Calculated properties

rhombohedral Sc4CdCu2Zn intermetallic (R-3m, no. 166), +1.5% biaxial strain in the (0001) plane, other dimensions held; PET-OMat-S (machine-learned potential); strain energy per atom: 4.634 meV per atom; average of the two in-plane principal stresses (tension taken as positive): 2.536 GPa
orthorhombic WMoIr2Co4 intermetallic (Amm2, no. 38), +1% biaxial strain in the (001) plane, other dimensions held; MACE-MPA-0 (machine-learned potential); strain energy per atom: 5.356 meV per atom; average of the two in-plane principal stresses (tension taken as positive): 6.537 GPa